Simulation summary

We ran PET-OMat-S (machine-learned potential) on As_Co in B2 CoFe (1 out of 16) and found that its energy of substitution is 0.60 eV. We ran vdW-DF3-opt1 on N_Te (next to 3 Sb) in trigonal BiSb2Te3 [P-3m1, #164] (1 out of 18) (remark: doubtful) and found that its energy of substitution is 2.22 eV. When As_Se in trigonal Ba2Zn2O2SeTe [P3m1, #156] (1 out of 4) is calculated with PET-OMat-S (machine-learned potential), the energy of substitution is 1.43 eV. When Zn_Ga in monoclinic Cu2Ga2S3Te [C2, #5] (1 out of 8) is calculated with DFT (PBEsol), the energy of substitution is 0.21 eV. We ran DFT (PBEsol) on Al substituting for Co in CoV [Pm-3m] (1 in 16) and found that its energy of substitution is 0.18 eV. When Fe_W in tetragonal BaWO4 (1 out of 4) is calculated with DFT (PBEsol), the energy of substitution is 5.68 eV. When O_C (next to 1 Hf and 5 Ti) in monoclinic Hf2Ti3C4 [C2/m, #12] (1 out of 12) is calculated with DFT (r2SCAN), the energy of substitution is -3.82 eV. When Ta_Hf (next to 9 Hf, 1 Mo and 4 Pd) in tetragonal Hf4MoPd [P4/mmm, #123] (1 out of 16) is calculated with DFT (PBEsol), the energy of substitution is 0.50 eV. When Sn_Nb in Cr3Si-type Nb3Si (1 out of 24) is calculated with hybrid DFT (HSE06), the energy of substitution is 0.20 eV. We ran PET-MAD-S 1.6 (machine-learned potential) on Ag_Pt in rhombohedral FrPtF6 [R-3m, #166] (1 out of 4) (remark: doubtful: it relaxed to a cell whose proportions differ from the given one's by over 8%) and found that its energy of substitution is 3.44 eV. We ran DFT (PBEsol) on Si_Ge (12-fold site) in rhombohedral Ta8Ge5 [R-3m, #166] (1 out of 10) and found that its energy of substitution is -0.42 eV. When P_As (site 1 of 2) in hexagonal K2Mo3As3 [P-6m2, #187] (1 out of 12) is calculated with hybrid DFT (HSE06) (remark: doubtful: it includes the strain energy of another functional's geometry), the energy of substitution is -0.14 eV.